DFT results

At the PBEsol on HSE06 geometries level, Mn on Ti's site in rutile TiO2 (space group P42/mnm) (charge 0, spin 3/2, about D2h symmetry) shows a combined contribution of all manganese atoms to the net spin magnetisation of 2.65 electrons, a combined contribution of all oxygen atoms to the net spin magnetisation of 0.25 electrons and a combined contribution of all titanium atoms to the net spin magnetisation of 0.10 electrons.
At the DD-PBE0 on HSE06 geometries level, manganese incorporated on the zinc sublattice (MnZn) in wurtzite zinc oxide (space group P6_3mc) (0 charge state, S = 5/2, near-C3v symmetry) shows a combined contribution of all manganese atoms to the net spin magnetisation of 4.62 electrons, a combined contribution of all oxygen atoms to the net spin magnetisation of 0.33 electrons and a combined contribution of all zinc atoms to the net spin magnetisation of 0.05 electrons.